Simulation summary

rev-vdW-DF2 predicts that O3 adsorbed on Ru(0001) precovered with 1.3 chd per nm² (1.59 nm² cell, chd: 1,3-cyclohexadiene) (remark: includes a transfer of charge that depends on the cell, and is probably overstated; an adsorbed state may be short-lived; only a state on top of the layer, and a chemisorbed one may have been missed; it may split as it lands; the search may have missed a lower arrangement of the layer) has a maximum O–O bond distance in the adsorbate of 1.33 Å.